Simulation summary

NiWO4 (P2/c), -1.5% uniaxial strain along [001] by GGA-PBEsol => average electron effective mass 0.96 mₑ
CuAuClI (Pmm2), using the NaAuClI cell parameters by PBE+D3(BJ) (remark: doubtful: the gap is so narrow that the bands may be inverted) => average electron effective mass 0.12 mₑ
VNi2AlO6 (R3) by r²SCAN (remark: doubtful) => average electron effective mass 2.44 mₑ
Ge₂NBr (Pmn2₁) by GLLB-SC => average electron effective mass 0.31 mₑ
SiO2 (Fddd), +1% biaxial strain in the (001) plane by GGA-PBEsol => average electron effective mass 0.52 mₑ [experimental value: SiO2 (amorphous): electron mass 0.5 m_e (film, tunnelling effective mass, thermally grown thin oxide, Fowler-Nordheim tunnelling)]
WMo3S6Se2 (Cm), +3% biaxial strain in the (100) plane by GFN1-xTB (tight binding) (remark: doubtful: it relaxed to a cell whose proportions differ from the given one's by over 8%) => average electron effective mass 0.82 mₑ
CuBiBr₂I₂ (P2/m), pressurized to 3 GPa by PBE+D3(BJ) => average electron effective mass 0.38 mₑ
Hf₃N₂O₃ (Cmcm), pressurized to 2 GPa by GGA-PBE => average electron effective mass 0.91 mₑ